Simulation summary

| crystal | symmetry | case | theory | remark | result |
|---|---|---|---|---|---|
| Ga4Al4P3As5 | Pm | neutral Al-on-As antisite (site 1 of 5), 32-atom cell, from the pure elements | DFT (LDA) | doubtful: it includes the strain energy of another functional's geometry | ΔE_f 3.07 eV |
| trigonal zinc silicon nitride (ZnSiN2) | P3m1 | - | DFT-PBE | doubtful | formation energy -0.41 eV per atom |
| trigonal Al3 Co1 Cu1 | P3m1 | - | DFT-PBEsol | - | density of states within about 0.4 eV of the Fermi energy 0.318 states/eV per atom |
| hexagonal Mo3 N4 Ta1 | P-6m2 | - | PET-OMat-S (machine-learned potential) | - | elastic stiffness coefficient c44 237.3 GPa; Poisson's ratio (Voigt–Reuss–Hill average) 0.241 |